DFT results

PBE0-D3(BJ) run on gas-phase reaction SbH3 → SbH + H2 (remark: not checked against measurements) finished: 298 K reaction enthalpy = 108.2 kJ/mol, entropy change of the reaction at 298 K and 1 bar = 109 J/(mol K)
r²SCAN+rVV10//rev-vdW-DF2 run on the reaction SiHBr3* → SiBr3* + H* on Si-terminated tetragonal MoSi2(112) (remark: the same calculation in rev-vdW-DF2 missed its lab check) finished: Ea from the adsorbed reactant = 0.47 eV, transition-state energy referenced to the vapor-phase reactant = -0.05 eV